Simulation summary

crystal	symmetry	system	theory	V/N [Å3/atom]
tetragonal scandium niobate	P-4m2	at 10 GPa	PET-OMAD-S (machine-learned potential)	9.9
orthorhombic AlCo2Ir	Immm	-1.5% uniaxial strain along [100]	MACE-MPA-0 (machine-learned potential)	12.4
hexagonal B2NP	P-6m2	-	DFT (LDA)	11.8
tetragonal SnPbBa2O6	P4/mmm	-0.5% uniaxial strain along [110]	DFT-PBEsol	14.8
monoclinic Ni3PdSi4	Pm	-	PET-OMat-S (machine-learned potential)	12.9
WC-type tantalum arsenide	-	-	optB88-vdW	17.8
trigonal GaIn2PAs2	P3m1	-	PET-OMat-S (machine-learned potential)	26.6
orthorhombic Ga2In2P3Sb	Amm2	-0.8% uniaxial strain along [100]	PBE+D4	24.7